Computed values

Compound & System & Theory & Remark & Result \\
\hline
the reaction C6H6* → cyclo[CCHCHCHCHCH]* + H* on Ru/Si-terminated CsCl-type RuSi(110) & - & RPBE//rev-vdW-DF2 & not checked against measurements & reaction energy (each species adsorbed separately) 0.38 eV \\
TiN(111) with a full monolayer of O at the next-layer N lattice sites and 1/3 ML H bonded to O & reaction O-H* + Ru(EtCp)2 → O-Ru(EtCp)* + EtCpH (Ru(EtCp)2 = bis(ethylcyclopentadienyl)ruthenium), 0.93 nm² cell & optB88-vdW//r2SCAN+rVV10 & not checked against measurements & reaction energy (from the separated reactants to the adsorbed products) 0.23 eV; reaction energy (from the separated reactants to the separated products) 0.78 eV; desorption energy of the gaseous product 0.56 eV \\